DFT results

hybrid DFT (HSE06) predicts that interstitial N in rhombohedral YOF (space group R-3m) has a distance from the N atom to its nearest neighbour, O (charge +3) of 1.26 Å, a distance from the N atom to its nearest neighbour, O (charge +2) of 1.36 Å, a distance from the N atom to its nearest neighbour, O (charge +1) of 1.47 Å and a distance from the N atom to its nearest neighbour, O (charge -1) of 1.46 Å.
hybrid DFT (HSE06) gives Fe_S in free-standing monolayer 2H-MoS2 (remark: a hybrid suits the metal reservoir poorly; a lower bound, as the guest's own compounds aren't counted; not checked against measurements) a formation energy when neutral (Mo-rich, with Fe from bcc Fe) of 1.91 eV and a formation energy when neutral (S-rich, with Fe from bcc Fe) of 3.37 eV.
transition-state theory on rev-vdW-DF2//r²SCAN+rVV10 gives the reaction [C6H17NSi2]H* + Ru(EtCp)2 → [C6H17NSi2]Ru(EtCp)* + EtCpH (Ru(EtCp)2 = bis(ethylcyclopentadienyl)ruthenium) at a full inhibitor layer of hexamethyldisilazane (bound by SiMe3(NHSiMe3) → Si2C6H18N* + ½ H2; 1.9 per nm²) on clean (0001) surface of ruthenium (1.57 nm² periodic slab, gas held at 10 Pa) (remark: not checked against measurements; with estimated vibrations) a log10 of the net rate per site in s⁻¹, ignoring competing reactions (150 °C) of -28.6, a log10 of the net rate per site in s⁻¹, ignoring competing reactions (250 °C) of -22.9 and a log10 of the net rate per site in s⁻¹, ignoring competing reactions (350 °C) of -19.0.
DFT-LDA predicts that the polar Pca2₁ phase of ZrO2 with 6.25 cat.% Er and compensating vacancies on 1.56% of O sites (Zr30Er2O63 SQS (one configuration), (001) film, in-plane strain 0% biaxial, single domain, long axis labelled 1, polarization axis labelled 3 with its sense taken from the fluorite parent) (remark: not checked against measurements) has a piezoelectric constant e33 of -1.61 C/m², a piezoelectric constant e31 of -0.72 C/m², a piezoelectric constant e32 of -1.60 C/m², a piezoelectric constant e15 of -0.08 C/m² and a piezoelectric constant e24 of 0.77 C/m².
DFT (r2SCAN) gives dissolved Co in Rh (space group Fm-3m) (remark: this method missed its lab check on differences between solutes) an equilibrium activation energy of diffusion by vacancies, from its most stable site of 3.46 eV.
DFT (r2SCAN) predicts that a regular As-As bond near the interface of Al2O3 on As-terminated GaAs(001) (1.0 Å into the GaAs from interface 1, the upper As-terminated (001) face of GaAs against Al2O3, total charge 0, reaction: As-As + H2 → As-H + H-As) (remark: one path at one site in one model; not checked against measurements) has a forward barrier of 1.39 eV, a reverse barrier of 0.94 eV and a reaction energy (final less initial state) of 0.45 eV.
optB88-vdW//rev-vdW-DF2 predicts that adsorbed CH3C(C)(CH3)NH2 on Ni(111) (remark: the same calculation in rev-vdW-DF2 missed its lab check) has a formation energy (against CH4(g), NH3(g) and H2(g)) of 2.57 eV.
r²SCAN-D4/SMD//B3LYP-D4 with no outer waters gives the aqueous conversion of [Co(C6H4O2)(H2O)4] (octahedral, quartet, ligand bound by 2 phenolic O) to [Co(C6H5O2)(OH)(H2O)2] (trigonal bipyramidal, quartet, ligand bound by 1 phenolic O and 1 phenolic OH, protonated at coordinated phenolic O) (balanced by liquid water; ligand, in any protonation state: catecholate) (remark: not checked against measurements) a standard Gibbs energy change at 25 °C of 16.6 kJ/mol.
RPBE//rev-vdW-DF2 predicts that Co/CoAl(110) adlayer system with atomic Co on the mixed Al/Co termination (in-plane cell area 0.91 nm²) (remark: not checked against measurements; may include the slab's own magnetism; the program warned about an electronic state) has a mean formation energy per adsorbate (1.1 per nm², against Co(s)) of 0.70 eV.
rev-vdW-DF2//r²SCAN+rVV10 gives the etch step (*N)(*O)2SiF + HF(g) → (*O)2SiF2 + *NH (HF breaking the Si-N back bond, with a neighbouring group of the surface as the proton's relay) on amorphous Si2N2O surface with 1.7 NH2/nm², 3.4 OH/nm² and 3.4 NH/nm² (at the Si that starts bonded to F at 1.59, O at 1.62, O at 1.62 and N at 1.70 Å, whose 1.70 Å bond breaks, 1.18 nm² cell) (remark: not checked against measurements; one patch of a glass that a learned potential made; one site of one small amorphous model; the surface is metastable, as it has a lower form) an adsorption energy before reaction (negative if bound) of -0.54 eV.
PBEsol ΔSCF on r²SCAN+rVV10 geometries gives an O atom (bonded to C, and to 2 Mo of the surface; one of 2 alike) of intact adsorbed Mo(CO)6 on pristine molybdenum (110) substrate (adsorbate coverage of 0.89 per nm²) (remark: its lab check passed, but had no case like this; partly dissociated, with a bond stretched by over 18%) a core-level O 1s binding energy (from the Fermi level, calibrated to one measured line) of 531.37 eV.
LAK ΔSCF on r²SCAN geometries gives an O atom (bonded to 3 Al at 1.85 to 2.10 Å and 1 W at 2.11 Å; 2.1 Å into the amorphous Al2O3 from the electrode's outer plane) in a stack of amorphous Al2O3 between W(110) electrodes with 6.2 more O per nm² (remark: atoms' shifts narrowly missed their lab check; one small model of the interface; the stack has a lower, rebuilt form; the oxide's binding energies are probably too high) a core-level O 1s binding energy (from the Fermi level, calibrated to one measured line) of 531.00 eV.
DFT (r2SCAN) gives a B_i center in MgAl2O4 spinel (space group Fd-3m) a Bader charge of the B atom (defect charge +3) of 2.41 e, a Bader charge of the B atom (defect charge +1) of 0.68 e, a Bader charge of the B atom (defect charge 0) of 0.00 e, a Bader charge of the B atom (defect charge -1) of -0.70 e and a Bader charge of the B atom (defect charge -2) of -1.44 e.
one-shot HSE06 on r²SCAN+rVV10 orbitals and geometries predicts that a free-standing (010) film of 6 cation layers cut from antipolar orthorhombic (Pbca) HfO2 (indexed on a 10.0 × 5.2 × 5.0 Å cell, with 5 H2O taken up on each face per 50 Å² cell) (remark: not checked against measurements) has an energy relative to the bulk monoclinic (P21/c) phase and free H2O at 0 K of 21.3 meV per cation and an energy of the crystal that it was cut from relative to the bulk monoclinic (P21/c) phase of 56.9 meV per cation.
r²SCAN+rVV10 predicts that wz-ZnO with a cation-site Sr concentration of 33.3% (zero pressure, single Zn32Sr16O48 SQS realization, lowest switching path found with all atoms free to move independently, 48 f.u.) has a volume per cation site (at the transition state) of 28.50 Å³, a c/a ratio (at the transition state) of 1.618 and a calculated band gap (at the transition state) of 1.8 eV.
ωB97M-V//PBE0-D3(BJ) gives the gas-phase reaction SiH3(NH2) → SiH2 + NH3 (remark: not checked against measurements) a reaction enthalpy at 298 K of 265.4 kJ/mol, a Gibbs energy of reaction at 298 K and 1 bar of 225 kJ/mol, a Gibbs energy of reaction at 500 K and 1 bar of 198 kJ/mol and a Gibbs energy of reaction at 700 K and 1 bar of 171 kJ/mol.
r²SCAN+rVV10 gives the band of the symmetric Si-O stretch of O bonded to C and Si (mixed with the skeletal bend at Si bonded to C and three O; the higher in wavenumber of 2 such; one mode per cell) at the reacting site after the step O-H* + SiPh(OMe)3 → O-SiPh(OMe)2* + MeOH on α-cristobalite SiO2(101) with 4.9 single silanols per nm² (1.6 nm² cell) (remark: the product may have lower forms) a mean length of the stretching bonds of 1.638 Å, a Cartesian force constant between the bond's two atoms (along the bond) of 23.8 eV/Å² and a share of the named motion in the band of 30 %.
LAK on r²SCAN geometries predicts that an O atom (bonded to 3 In and 1 Zn; 2.71 Å from the defect) at an O vacancy holding one H (charge +1; as H on metal; the missing O was bonded to 3 In; nearest metals In at 2.0 Å, In at 2.3 Å, In at 2.5 Å, Zn at 3.6 Å and In at 3.7 Å) in amorphous multicomponent oxide with In, Ga and Zn cations in a mole ratio of 3:1:2 (remark: such values missed their lab check; a learned potential made the glass) has a quadrupole coupling C_Q of ¹⁷O of -1.85 MHz.
hybrid DFT (HSE06) gives a Ga_Mg center in periclase (MgO) (remark: a lower state may be missing; a further charge may be stable; this method missed its lab check) a highest stable charge of 1 e and a lowest stable charge of -1 e.
PBE0-D3(BJ) predicts that the gas-phase reaction BMe3(SMe2) → BMe3 + Me2S has a B-S distance to the leaving ligand in the reactant of 2.051 Å, a total Wiberg-Mayer bond order to the leaving ligand of 0.68, a relaxed force constant of the bond that breaks of 61 N/m, a Bader charge on the leaving ligand in the reactant of 0.12 e and an electronic dissociation energy to unrelaxed fragments of 106 kJ/mol.
HSE06 (partly with r²SCAN force constants) + T-matrix and Boltzmann transport predicts that an As_O center in B4 ZnO (defects of charge -1 at 1×10²⁰ cm⁻³, no scattering by free electrons or holes, mean over crystal directions) (remark: the same calculation in r2SCAN missed its lab check on dopants that give free carriers; the defect's scattering is probably a little low) has a lattice thermal conductivity at 300 K (with only the defect's force-constant change) of 35.5 W/(m K).
RPBE on rescaled r²SCAN geometries gives a free-standing 4 nm thick (110) film of RhAl (space group Pm-3m) (19 atomic layers, 300 K, current along [1-10]) (remark: not checked against measurements) a ballistic conductance per width of 19.1 G₀/nm, a ballistic conductance per cross-sectional area of 0.364 ×10¹⁵ S/m², a ratio to the bulk's ballistic conductance per area of 0.869 and a ratio to the bulk's conductivity (at the same constant relaxation time) of 0.749.
transition-state theory on r²SCAN+rVV10 gives the reaction Si-O + H2O → Si-OH + H-O of one molecule with one Si-O bond in vitreous Hf2Si2O5N2 (local environment of one typical 1.59 Å bond: 4 O around the attacked Si, 1 Si and 1 Hf around the departing O, with a 129° bond angle at the latter) (remark: not checked against measurements; a learned potential made the glass; other bonds change too; the search is unsure in glasses with a metal; includes the molecule's move from another atom, where it may react more easily; the attacked bond doesn't fully break; no tunnelling or back reaction) a log10 of the rate constant in s⁻¹ (once the molecule is beside the bond, 400 °C) of 3.1 and a log10 of the rate constant in s⁻¹ (once the molecule is beside the bond, 900 °C) of 7.5.
HSE06 on r²SCAN geometries predicts that an O atom (bonded to 2 In and 2 Zn; 3.08 Å from the defect) at interstitial H (charge +1; as a hydroxyl; nearest metals Zn at 2.4 Å, Zn at 2.6 Å, In at 2.6 Å, In at 2.8 Å and In at 3.0 Å) in a-InZnO (In:Zn = 1:1) (remark: such values missed their lab check; a learned potential made the glass) has a quadrupole coupling C_Q of ¹⁷O of -2.24 MHz.
r²SCAN+rVV10 gives the reaction Si-OH + NH3 → Si-NH2 + H2O of one molecule with one Si-OH bond in amorphous Si36O75H6 cell representing SiO2 with one OH per six silicon atoms (one site selected for a low-lying product, d(Si–O) = 1.62 Å, ∠Si–O–H = 114°, attacked Si with 4 O neighbors, leaving O with 1 H and 1 Si) (remark: barely checked against measurements; the glass is a bond-switching model; probably about 0.2 eV too low, to judge by coupled cluster on molecules; the highest of 2 saddles) a transition-state energy (relative to the free gas and the empty glass) of 1.14 eV.
r²SCAN+rVV10 gives one CH4 molecule in OSG (SiCOH) with two methyl groups per three Si atoms (modeled as Si27C18O45H54) (at the limiting aperture of a single model cell, centered 1.98 Å from the closest atom of the undeformed glass, with a nearest contact of 2.02 Å from diffusant H to network H) (remark: the glass is a bond-switching model; one of the path's saddles is unconfirmed, so the barrier may be too low) a length of the hop over the barrier of 3.0 Å, a largest net move of an atom of the glass in the hop over the barrier of 1.1 Å, a barrier of that single hop from its shallower side (at coarser settings) of 0.06 eV and a barrier of that single hop from its deeper side (at coarser settings) of 0.22 eV.
DD-PBE0 predicts that amorphous InGaZnO4 containing an O_i defect (at a site where it rests at charge 0 as a peroxide ion, with O bonded to Ga at 1.94 Å, Ga at 2.32 Å, and O bonded to Ga at 1.89 Å, Zn at 2.27 Å, Zn at 2.36 Å, Fermi level at the conduction band minimum, against ½O2) (remark: a learned potential made the glass; not checked against measurements, and a related check on crystals missed; a single hole may be bound too weakly; one site in one model) has a formation energy (charge -1) of 0.19 eV.
LDA on r²SCAN+rVV10 geometries gives a free-standing (111) film of 4 cation layers cut from polar orthorhombic (Pca21) ZrO2 (polar axis c, 1×2 cell, with 1 × (O²⁻ added on the positive face and O²⁻ taken off on the negative face) per 92 Å² cell) (remark: not checked against measurements) a surface energy (mean of both faces) of 1.5 J/m², an energy relative to the bulk monoclinic (P21/c) phase of 562.3 meV per cation, an energy of the crystal that it was cut from relative to the bulk monoclinic (P21/c) phase of 40.1 meV per cation, an energy change from the bare film (per pair of charges put on the faces, negative if favorable) of -0.468 eV and a vacuum level at the polarization's positive face minus that at its negative face of 0.21 eV.
ωB97M-V//r²SCAN+rVV10 predicts that BCl3 adsorbed on Si(100)-(2×1), with one NH2 and one H on each dimer, and every NH2 on the same side of the row (coverage 0.85 per nm², intact) (remark: not checked against measurements) has an adsorption energy (negative if bound) of -1.69 eV.
PW6B95-D3(BJ)//ωB97X-D3(BJ) predicts that the gas-phase conversion of MoO2F2 to MoO2(SiH3)F via silylation by SiH4 with release of HF (remark: not checked against measurements; a species has a lower, rearranged form) has a reaction enthalpy at 298 K of 107.5 kJ/mol.
DFT (PBEsol) gives the asymmetric 40.5° grain boundary (5 -14 3)/(-5 -13 6) (Σ23) in fcc Al (remark: not checked against measurements; sensitive to the k-points) a grain boundary energy of 0.65 J/m².
r²SCAN+rVV10 gives a Pca2_1 Hf0.5Zr0.5O2 (111) slab in vacuum (5 cation layers) (polar along c, Hf and Zr ordered in alternate layers, after adsorption of 2 H2O on each face of the 45 Å² cell) (remark: not checked against measurements) an energy of the crystal that it was cut from relative to the bulk monoclinic (P21/c) phase of 38.7 meV per cation.